Computed values

Task: estimate the hybrid DFT (HSE06) result for the (110) surface of Mn2GaGe (I4mm) (3.8 Å film).
Answer: work function 4.56 eV

Q: What does DFT-PBEsol give for a Li-on-Zn substitution (8-fold site) in Ca2Ag4Zn3Al (C222) (substitution level 1/9)?
A: The substitution energy is -0.03 eV.

Task: estimate the DFT (r2SCAN) result for a Ti4Fe2As3(010) slab (Amm2) (5.5 Å thin film) (remark: doubtful).
Answer: work function 3.84 eV

Task: estimate the optB86b-vdW result for WTiV2O8 (Cmmm).
Answer: density of states within about 0.4 eV of the Fermi level 0.482 states/eV per atom, spin polarisation near the Fermi level 71.36 % and largest spin moment on one atom 1.539 μB

Q: What does rev-vdW-DF2 give for a Hf4GeC2P(11-20) slab (P-6m2) (8.3 Å thin film)?
A: The density of states within about 0.2 eV of the Fermi level is 0.377 states/eV per atom.

Q: What does optPBE-vdW give for a BaSn2O3(001) slab (Imma) (5.1 Å thin film)?
A: The ionization potential is 4.44 eV.

Task: estimate the DFT (r2SCAN) result for a Zr-on-Hf substitution in ScHf2B6 (P-31m) (substitution level 1/12).
Answer: substitution energy 0.10 eV

Q: What does DFT (r2SCAN) give for a Cu-on-Pd substitution in Ba5Pd2Sn (Fmmm) (substitution level 1/8)?
A: The lattice constant a is 12.34 Å, the lattice constant b is 12.40 Å, the lattice constant c is 16.00 Å, the mean distance from the doped site to its nearest neighbour is 2.596 Å and the change in volume per atom is 0.575 %.

Task: estimate the DFT (r2SCAN) result for Ag2CuPS4 (I-4).
Answer: calculated widest gap near the Fermi level 1.539 eV and calculated gap between filled and empty levels 1.539 eV

Q: What does MACE-MPA-0 (machine-learned potential) give for Mo2WPt6CuNi2 (Cmmm)?
A: The shear modulus (Hill average) is 92.78 GPa, the Young's modulus (Hill average) is 244.8 GPa, the highest zone-centre vibration of the computed cell is 199.8 cm⁻¹, the energy of mixing from Mo2WPt6Cu3 and Mo2WPt6Ni3 in the Cmmm structure is 3.129 meV/atom, the Poisson's ratio (Hill average) is 0.319 and the longitudinal speed of sound in a polycrystal is 4.616 km/s.

Task: estimate the DFT (r2SCAN) result for a neutral Sb vacancy (site 1 of 2) in In5AsSb4 (Cm) (30-atom cell, from the pure elements).
Answer: formation energy 2.62 eV

Q: What does MS-PBEl give for FeNi6 (Immm) (remark: doubtful: it includes the strain energy of another functional's geometry)?
A: The formation energy is -0.04 eV/atom.

Q: What does DFT (LDA) give for a Se-on-Br substitution in Sr2TeBr2 (P-3m1) (substitution level 1/12)?
A: The net spin moment of the cell is 0.999 μB and the largest spin moment on one atom is 0.248 μB.

Q: What does DFT-PBEsol give for Ti3RuPd4 (P4/mmm)?
A: The volume is 14.7 Å³/atom.

Q: What does r²SCAN+SOC give for an Ag-on-Ir substitution in Ca2La2Ir (P2/m) (substitution level 1/6)?
A: The density of states within about 0.4 eV of the Fermi level is 1.012 states/eV per atom.

Experiment gives BaAl2S4 (cubic, Pa-3) a band gap of 4.1 eV.
Q: What does evGW0@r²SCAN give for BaAl2S4 (Cccm)?
A: The calculated band gap is 5.55 eV.